{"compound": "bare Si0.5Ge0.5(100), with buckled dimers (p(2×2)) versus amorphous SiO2 with 4.1 OH per nm²", "system": "initial uptake of BCl3 with no inhibitor, p_precursor = 10 Pa", "method": "transition-state theory on HSE06-D3(BJ)//r2SCAN+rVV10 (no better than guessing on published processes)", "remark": "r2SCAN+rVV10 missed its lab check on sticking probabilities; first steps on ideal surfaces, not a film's selectivity; one patch of a glass that a learned potential made; the limits are for a further step that takes 1 s or no time; the slab has a lower form; this approach missed its lab check on selectivity; uptake on bare SiGe may be too high", "lower-bound Δlog₁₀(uptake rate) at 400 °C (bare SiGe minus SiO2)": -0.7, "lower-bound Δlog₁₀(uptake rate) at 500 °C (bare SiGe minus SiO2)": -2.1, "lower-bound Δlog₁₀(uptake rate) at 600 °C (bare SiGe minus SiO2)": -3.2, "log10 relative uptake rate on bare SiGe vs. SiO2 at 400 °C (upper limit)": 0.8, "log10 relative uptake rate on bare SiGe vs. SiO2 at 500 °C (upper limit)": 1.1, "log10 relative uptake rate on bare SiGe vs. SiO2 at 600 °C (upper limit)": 1.4}